{"formula": "HZO", "sg": "Pc", "case": "tantalum–strontium complex (TaHf–SrHf), polar orthorhombic phase, Hf and Zr in alternate (001) planes, charge -2, spin 1/2, about C1 symmetry, nucleus: Sr with 8 O at 2.26 to 3.08 Å, part of the defect, 3.52 Å from the atom with the most spin", "xc": "PBEsol on HSE06 geometries", "net unpaired spin inside the atomic Voronoi polyhedron [electrons]": 0.000}
{"formula": "H-passivated Si0.5Ge0.5(100)-2×1 surface with one H atom per dimer atom", "case": "band of the symmetric Hf-N stretch of N bonded to two C and Hf (mixed with the rock of CH3 bonded to N; symmetric N-C stretch of CH3 bonded to N; one mode per cell) at the reacting site after the step Si-H* + Hf(NMe2)4 → Si-Hf(NMe2)3* + HNMe2, cell covering 1.2 square nanometres", "xc": "rev-vdW-DF2", "remark": "not checked against measurements; one random arrangement of the alloy; the product may have lower forms", "absolute IR intensity A per cell (E-field perpendicular to the surface) [km/mol]": 2.6}
{"formula": "anatase titanium dioxide", "sg": "I4_1/amd", "case": "titanium-site magnesium (MgTi), net spin moment: 2 μB for charge +2, 1 μB for charge +1", "xc": "DD-r2SCAN + one-dimensional multiphonon theory with HSE06 coupling", "remark": "the same atoms are lower as another defect; the host also self-traps holes; from an extrapolated curve; such values missed their lab check badly, and real capture can be far faster", "hole-capture cross section of the +1 charge state at room temperature, direct multiphonon process [cm²]": 6.2e-16}
{"formula": "molybdenum disilicide", "sg": "P6_222", "case": "C40-type, sheared along [1-100] on the (11-21) plane, remaining stresses relaxed to zero", "xc": "r²SCAN", "remark": "treated as a metal, though r2SCAN gives it a small gap", "strain along the plane normal under 1.4% shear [%]": 0.0, "strain along the plane normal under 3.5% shear [%]": 0.1, "strain along the plane normal under 7% shear [%]": 0.5, "strain along the plane normal under 10.5% shear [%]": 1.2, "strain along the plane normal under 14% shear [%]": 2.1, "strain along the plane normal under 17.5% shear [%]": 3.4}
{"formula": "clean Mo(100) + 7.6 F/nm²", "case": "recoil ejection of F from the surface, one trajectory with 6.058 eV imparted along the outward normal to F lying 0.01 Å below the uppermost atom and held to the surface by 2 F-Mo bonds, 0.79 nm² surface cell at 0 K", "xc": "r2SCAN molecular dynamics", "remark": "the fragment may still share charge with the slab where its flight was stopped", "outward z-displacement of F at time 7.08 fs [Å]": 0.54, "outward z-displacement of F at time 15.23 fs [Å]": 1.07, "outward z-displacement of F at time 23.38 fs [Å]": 1.51, "outward z-displacement of F at time 35.24 fs [Å]": 2.04}
{"formula": "bare Ir(111)", "case": "gain peak (mostly the symmetric C-H stretch of CH3 bonded to Pt) in the infrared difference spectrum (after less before, reacting groups only, field normal to the surface, 20 cm-1 line width) of the step Pt(MeCp)Me3 → C9H15Pt* + H* (Pt(MeCp)Me3 dissociates at a C-H bond of the ring's methyl), 1.0 nm² cell", "xc": "r2SCAN+rVV10", "remark": "not checked against measurements; the product may have lower forms", "integrated absorption intensity A gained per cell, as for one IR line of equal height [km/mol]": 20}
{"formula": "enol-form 1,1,1,5,5,5-hexafluoroacetylacetone on bare Pt(111)", "case": "0.94 intact molecules per nm²", "xc": "r2SCAN+rVV10", "remark": "this method missed its lab check", "adsorbate binding energy E_b (more negative = stronger binding) [eV]": -1.67}
{"formula": "thermal ALD of CuAl on Al/Cu-terminated η2-CuAl(001) (axes b < c < a) from Cu(hfac)(vtms), then Al(CH3)3", "case": "doses: 10 Pa for 2 s then 100 Pa for 10 s, with 5 s purges, hfac: hexafluoroacetylacetonate, vtms: vinyltrimethylsilane, SiC5H12", "xc": "a mean-field microkinetic model on optB88-vdW//rev-vdW-DF2 (worse than guessing on published processes)", "remark": "this model missed its lab check; the precursor already loosens a ligand as it lands; the model has no sink for the precursor's carbon, so any that stays limits growth; saturation is unsure, as dense layers rebuild the surface; the cycles deposit an excess of the co-reactant's metal, with solid C favoured; the co-reactant alone keeps depositing its own metal", "net per-cycle Al growth at 400 °C [atoms/nm²]": 2.8, "net per-cycle Cu growth at 400 °C [atoms/nm²]": 0.00}